Formula, Case, Theory, Remark, Mean phonon-defect scattering rate (2 THz) [ns⁻¹], Mean phonon-defect scattering rate (3 THz) [ns⁻¹], Mean phonon-defect scattering rate (4 THz) [ns⁻¹], Mean phonon-defect scattering rate (6 THz) [ns⁻¹], Mean phonon-defect scattering rate (8 THz) [ns⁻¹], Mean phonon-defect scattering rate (12 THz) [ns⁻¹]
beta-SiC, "Bi_C, +1 charge state, 1 × 10²⁰ defects per cm³, excluding phonon scattering by free carriers", HSE06 (partly with r²SCAN force constants) + T-matrix and Boltzmann transport, the same calculation in r2SCAN missed its lab check on dopants that give free carriers; the defect's scattering is probably a little low, 9.4, 1000, 130, 54, 130, 120